DFT results

compound  space group  system  functional  remark  result
tetragonal Cu₂InGaTe₄  I-42m, tetragonal  ε_biax = +1% in the (001) plane  HSE06 hybrid DFT  -  mean atomic volume 29.3 Å³/atom
monoclinic ordered Na₀.₄K₀.₆Br  C2/m, monoclinic  -  DFT (PBEsol)  -  B_0 17 GPa
trigonal LaAlCN₂O₂  P3m1, trigonal  -  r2SCAN meta-GGA  -  lowest zone-center optical phonon frequency (negative if imaginary) -200.2 cm⁻¹; mean electronic dielectric constant ε_∞ 4.247; polarization-averaged long-wavelength refractive index 2.061; double refraction (n_e − n_o) 0.396
rhombohedral thallium hexafluorophosphate (TlPF₆)  R-3m, rhombohedral  ε_biax = -0.8% in the (0001) plane  DFT (PBEsol)  -  E_strain 0.200 meV/atom; half-trace of the in-plane stress tensor (compression negative) -0.269 GPa
cubic ordered K₁.₅Li₀.₅O  Pn-3m, cubic  -  MACE-MPA-0 (machine-learned potential)  -  maximum zone-centre vibrational frequency of the computational cell 318.3 cm⁻¹
hexagonal Sn₂PbSi  P-6m2, hexagonal  under uniaxial strain of -2% in the [0001] direction  r²SCAN+SOC  doubtful  electronic DOS in a window of about ±0.2 eV centered on the Fermi energy 0.135 states/eV per atom
rhombohedral Pb₃MgS₄  R-3m, rhombohedral  -  HSEsol+SOC  -  calculated direct band gap 0.628 eV
monoclinic La₂Zn₃Al  Cm, monoclinic  -  DFT (PBEsol)  without LO-TO splitting  highest Γ-point phonon frequency 269 cm⁻¹